Calculated properties

- extra Tl atom in FSG dielectric (SiOF) (7% F), charge state q = +1, lowest-energy site per supercell, averaged over supercells: r2SCAN (remark: the glass is a bond-switching model) Bader charge of Tl 0.91 e, total magnetisation 0.0 Bohr magnetons